Compound & Functional & Remark & k_hop,2 per path, second-easiest direction (T = 25 °C) [s⁻¹] & k_hop,2 per path, second-easiest direction (T = 100 °C) [s⁻¹] & k_hop,2 per path, second-easiest direction (T = 250 °C) [s⁻¹] & k_hop,2 per path, second-easiest direction (T = 400 °C) [s⁻¹] \\
\hline
isolated Pd adatom on W(211) & transition-state theory on r2SCAN+rVV10 with PBEsol's prefactor & this method missed its lab check on barriers; the program warned about an electronic state; the slab's magnetism may be an artefact & 2.2e-06 & 0.0084 & 100 & 18000 \\